Calculated properties

[SevenNet-l3i5 (machine-learned potential)] rubidium hexafluorophosphate [R-3]: lowest zone-center optical phonon frequency (negative if imaginary) = 28.57 cm-1